Calculated properties

## Ga2LaNi2 (P4/nmm, tetragonal)
r2SCAN meta-GGA results
dNN(Ni–Ga): 2.41 angstrom
dNN(La–Ni): 3.16 angstrom

## Cu4PdS4 (I-42m)
r2SCAN meta-GGA results
dNN(Cu–S): 2.24 angstrom
dNN(Pd–S): 2.42 angstrom

## C2H4N2O4 (P-1, triclinic)
r2SCAN+rVV10 results
dNN(H–N): 1.02 angstrom
dNN(C–H): 1.08 angstrom
dNN(C–O): 1.21 angstrom
dNN(O–N): 1.21 angstrom

## KFe4HC13O13 (Cc)
r2SCAN+rVV10 results
dNN(C–O): 1.15 angstrom
dNN(Fe–H): 1.64 angstrom
dNN(Fe–C): 1.73 angstrom
dNN(K–O): 2.70 angstrom